La1 N4 Zr4 (I4/m, #87) was studied in r2SCAN, where its net magnetic moment μ equals 0.0 μB per atom.
Within r2SCAN+rVV10, Y5TeSe4 (C2/m) is found to have a net magnetic moment μ of 0.0 μB per atom.
Co2Pd3 (R-3m) was studied in r2SCAN, where its net magnetic moment μ equals 1.0 μB per atom.
La23PdAl72 (P-6m2) was studied in r2SCAN, where its net magnetic moment μ equals 0.0 μB per atom.
Ge1 Sb3 Se6 (R3, #146) was studied in r2SCAN, where its net magnetic moment μ equals 0.0 μB per atom.
In4 O12 Sn3 (P-1, #2) was studied in r2SCAN+rVV10, where its net magnetic moment μ equals 0.0 μB per atom.
Ni2 Si1 Ti1 (Fm-3m, #225) was studied in r2SCAN, where its net magnetic moment μ equals 0.0 μB per atom.
Within HSE06, Ba1 O6 Si1 Te1 (P312, #149) is found to have a net magnetic moment μ of 0.0 μB per atom.
Ca1 P1 Sb1 Si1 (I212121, #24) was studied in r2SCAN, where its net magnetic moment μ equals 0.0 μB per atom.
Bi1 In2 Sb1 (P-4m2, #115) was studied in r2SCAN+rVV10, where its net magnetic moment μ equals 0.0 μB per atom.
Within r2SCAN+D4, Ag1 Bi4 Te7 (P-3m1, #164) is found to have a net magnetic moment μ of 0.0 μB per atom.
La3Ga5ZrO14 (P321) was studied in r2SCAN+rVV10, where its net magnetic moment μ equals 0.0 μB per atom.